Simulation summary

Calculations on Cd5S2Se3 [No. 8] with PBE0 yield a calculated max. energy gap near EF of 2.241 eV and a calculated occupied-unoccupied gap of 2.241 eV.
In experiments on CdSiP2 (I-42d), the band gap is 2.1 eV (single crystal). With HISS, we obtain for CdSiP2 [I-42d] a calculated max. energy gap near EF of 2.284 eV and a calculated occupied-unoccupied gap of 2.284 eV.
With r2SCAN+D3(BJ), we obtain for In_Zn (site 2 of 2) in scandium zinc bismuth oxide (ScZn2BiO6) [No. 146] (substitution level 1/8) a calculated max. energy gap near EF of 2.406 eV and a calculated occupied-unoccupied gap of 0.000 eV.
With HSEsol, we obtain for Sb2AsSe2 [No. 12] a calculated max. energy gap near EF of 0.260 eV and a calculated occupied-unoccupied gap of 0.260 eV.
With DD-RSH-CAM, we obtain for Ni substituting for Al in ScAlO3 perovskite [Pnma] (1 in 8) a calculated max. energy gap near EF of 4.494 eV, a calculated occupied-unoccupied gap of 4.494 eV, a total spin magnetic moment of the cell of 1 Bohr magnetons and a highest spin magnetic moment among all atomic sites of 1.067 Bohr magnetons.
With M08-HX, we obtain for neutral Ti_Hf (site 1 of 2) in hafnium titanium tin sulfide (Hf2TiSnS8) [No. 156] (36-atom simulation cell) a calculated max. energy gap near EF of 3.886 eV and a calculated occupied-unoccupied gap of 3.886 eV.
With LDA, we obtain for Cl_S (next to 2 Hf and 1 Zr) in a sheet of hafnium zirconium titanium sulfide (HfZrTiS6) (x_Cl = 3.33%) a calculated max. energy gap near EF of 0.758 eV and a calculated occupied-unoccupied gap of 0.025 eV.
Calculations on neutral V_O (site 2 of 4) in copper indium gallium oxide (Cu4In3GaO8) [No. 10] (32-atom simulation cell) with r2SCAN+D4 yield a calculated max. energy gap near EF of 1.099 eV and a calculated occupied-unoccupied gap of 1.099 eV.
With GAM, we obtain for a neutral Te-on-I antisite in Rb2TeBr4I2 [I4/m] (36-atom cell) a calculated max. energy gap near EF of 1.438 eV and a calculated occupied-unoccupied gap of 0.000 eV.
With DD-RSH-CAM, we obtain for Zn_Au in cesium gold iodide (Cs3Au2I) [No. 123] (x_Zn = 12.5%) (remark: doubtful: a missing or small moment may come from starting with too little spin, or none) a calculated max. energy gap near EF of 1.441 eV, a total spin magnetic moment of the cell of 0.000 Bohr magnetons and a highest spin magnetic moment among all atomic sites of 0.000 Bohr magnetons.
Calculations on neutral Cu_i in magnesium indium selenide (MgIn2Se4) [No. 111] (28-atom simulation cell) with HSE06 yield a calculated max. energy gap near EF of 1.706 eV and a calculated occupied-unoccupied gap of 0.000 eV.
Calculations on neutral Ge_Sn (site 1 of 5) in Sn5Ge8C [No. 8] (42-atom simulation cell) with r2SCAN0 yield a calculated max. energy gap near EF of 0.434 eV and a calculated occupied-unoccupied gap of 0.434 eV.
With PBE0-1/3, we obtain for neutral V_In in scandium indium aluminum nitride (ScInAl2N4) [No. 25] (32-atom simulation cell) (remark: doubtful: the run may have ended in a false, metastable or unconverged electronic or spin state) a calculated max. energy gap near EF of 1.868 eV and a calculated occupied-unoccupied gap of 0.000 eV.
Calculations on La_Sr (10-fold site) in Sr3AlO4F [No. 140] (substitution level 1/12) with HSE06 yield a calculated max. energy gap near EF of 5.655 eV and a calculated occupied-unoccupied gap of 0.000 eV.
With HSE06, we obtain for Sn_In (site 3 of 4) in In4AlP4As [No. 44] (substitution level 1/12) a calculated max. energy gap near EF of 1.252 eV and a calculated occupied-unoccupied gap of 0.000 eV.
With LDA, we obtain for a neutral Sr-on-Cd antisite in K2SrCd2O4 [C2/m] (27-atom cell) a calculated max. energy gap near EF of 1.213 eV and a calculated occupied-unoccupied gap of 1.213 eV.